Simulation summary

We ran r2SCAN on Nb solute at the Σ5(310)[001] STGB in fcc Cu (Cu substitutional site, 2.1 Å off the boundary plane, 1 solute/0.81 nm²) (remark: this method missed its lab check) and found that its segregation energy relative to a substitutional site in bulk Cu (negative = favorable segregation) is -0.42 eV.